Calculated properties

compound, space group, case, theory, volume per atom [Å^3/atom]
ScInAl4N6, Cm, (010) in-plane biaxial strain of -0.75%, DFT-PBEsol, 11.6